## bare Ge(100), with buckled dimers (p(2×2)), recoil ejection of Ge from the surface, kick along the outward normal to the Ge atom, which has 4 Ge-Ge bonds to the surface and lies 1.62 Å below the highest atom, 1.28 nm² cell at 0 K, one trajectory after a recoil of 9.06 eV
r2SCAN molecular dynamics results
rise of the Ge (at 102.8 fs): 3.56 Å
rise of the Ge (at 125.41 fs): 4.05 Å
rise of the Ge (at 152.13 fs): 4.51 Å
rise of the Ge (at 189.4 fs): 5.02 Å
rise of the Ge (at 237.26 fs): 5.52 Å

## bare Si0.5Ge0.5(100), with buckled dimers (p(2×2)), recoil ejection of Ge from the surface, kick along the outward normal to the Ge atom, which has 1 Ge-Ge and 2 Ge-Si bonds to the surface and lies 0.01 Å below the highest atom, 1.22 nm² cell at 0 K, one trajectory after a recoil of 7.778 eV
r2SCAN molecular dynamics results
rise of the Ge (at 130.33 fs): 3.54 Å
rise of the Ge (at 170.08 fs): 4.04 Å